DFT results

Q: What does r2SCAN+rVV10 give for Al1 Ca2 Cl1 O3 [No. 129]?
A: The bulk elastic modulus is 72 GPa.

Q: What does r2SCAN+U give for Ag1 Ca3 O32 P8 V4 [No. 12]?
A: The bulk elastic modulus is 79 GPa.

Task: estimate the r2SCAN+rVV10 result for Ba2 Ga1 H1 O14 P4 [No. 2].
Answer: bulk elastic modulus 71 GPa

Q: What does r2SCAN+U give for Co8 Nb8 O48 Pb1 Sr15 [No. 216]?
A: The bulk elastic modulus is 188 GPa.

Q: What does DFT-r2SCAN give for Cr1 Mn1 Zr1 [No. 6]?
A: The bulk elastic modulus is 89 GPa.

Task: estimate the DFT-r2SCAN result for Pt7 Si2 Sn1 [No. 139].
Answer: bulk elastic modulus 223 GPa

Task: estimate the r2SCAN+rVV10 result for calcium indate (CaIn$_2$O$_4$) [No. 227].
Answer: bulk elastic modulus 140 GPa

Task: estimate the DFT-r2SCAN result for La2Ni2Si2C [C2/m].
Answer: bulk elastic modulus 96 GPa

Task: estimate the r2SCAN+rVV10 result for Ag1 Cd2 Li9 [No. 2].
Answer: bulk elastic modulus 25 GPa

Task: estimate the DFT-r2SCAN result for Bi8 Co1 In3 Nb4 O28 [No. 3].
Answer: bulk elastic modulus 103 GPa

Q: What does r2SCAN+rVV10 give for 4H-tin(IV) sulfide [No. 186]?
A: The bulk elastic modulus is 36 GPa.
Experiment gives SnS2 (P-3m1) a bulk modulus of 27.9 GPa.

Q: What does DFT-r2SCAN give for F1 Sb1 Sr1 Zn1 [No. 129]?
A: The bulk elastic modulus is 51 GPa.

Q: What does DFT-r2SCAN give for Fe4 Ir1 [No. 87]?
A: The bulk elastic modulus is 206 GPa.

Q: What does DFT-PBEsol give for Ge1 Si2 V5 [No. 140]?
A: The bulk elastic modulus is 198 GPa.

Task: estimate the DFT-r2SCAN result for Al1 N2 Y3 [No. 194].
Answer: bulk elastic modulus 109 GPa

Q: What does DFT-r2SCAN give for MgSb4O8 [P1]?
A: The bulk elastic modulus is 26 GPa.

Task: estimate the DFT-r2SCAN result for In7Te10 [R32].
Answer: bulk elastic modulus 15 GPa

Task: estimate the DFT-r2SCAN result for cesium graphite (CsC$_8$) [No. 191].
Answer: bulk elastic modulus 102 GPa

Q: What does DFT-r2SCAN give for MnPdAs [P-62m]?
A: The bulk elastic modulus is 119 GPa.

Q: What does DFT (LDA) give for N5 Sc4 Zr1 [No. 71]?
A: The bulk elastic modulus is 241 GPa.

Q: What does DFT-r2SCAN give for Cu1 Ga1 Mg1 [No. 38]?
A: The bulk elastic modulus is 87 GPa.

Task: estimate the DFT-r2SCAN result for TiMo4 [I4/m].
Answer: bulk elastic modulus 236 GPa

Q: What does DFT-r2SCAN give for O9 Sb2 Sr1 Ta2 [No. 42]?
A: The bulk elastic modulus is 93 GPa.

Task: estimate the r2SCAN+D4 result for Nb1 Ta2 Te6 [No. 8].
Answer: bulk elastic modulus 37 GPa

Q: What does DFT-PBEsol give for ErIrP [Pnma]?
A: The bulk elastic modulus is 184 GPa.

Q: What does DFT-r2SCAN give for Pd5 Sn1 Y1 [No. 123]?
A: The bulk elastic modulus is 135 GPa.

Q: What does DFT-r2SCAN give for Cu4 Er1 Pt1 [No. 160]?
A: The bulk elastic modulus is 139 GPa.

Task: estimate the DFT-r2SCAN result for Mg$_3$Al$_2$Si$_3$O$_{12}$ garnet.
Answer: bulk elastic modulus 175 GPa
Experiment gives Mg3Al2Si3O12 (Ia-3d) a bulk modulus of 171 GPa (pyrope, 300 K, synthetic sample, K' refined).

Task: estimate the DFT-r2SCAN result for Sc2 Se1 Si1 [No. 141].
Answer: bulk elastic modulus 82 GPa

Q: What does DFT-r2SCAN give for CuAu-I GaAlAs$_2$?
A: The bulk elastic modulus is 74 GPa.

Task: estimate the DFT-r2SCAN result for C1 O7 Si1 Y2 [No. 2].
Answer: bulk elastic modulus 138 GPa

Task: estimate the r2SCAN+rVV10 result for Cu1 K1 Se1 [No. 194].
Answer: bulk elastic modulus 43 GPa